Calculations on the (001) Hg3Se2S surface in Cc (terminated by 2 Hg over Se2S) with r2SCAN+rVV10 yield a workfunction of 5.33 eV. Calculations on the (111) surface of Cu2ZrIn in Fm-3m (ending in Zr over Cu) with r2SCAN yield a workfunction of 3.19 eV. With r2SCAN, we obtain for the (001) RuSi2 surface in Cmce (terminated by 2 Si over 2 Ru) a workfunction of 4.86 eV. With r2SCAN, we obtain for the (101) Ba5Sr4 surface in I4/mmm (terminated by Ba2Sr over Ba2Sr) a workfunction of 2.37 eV.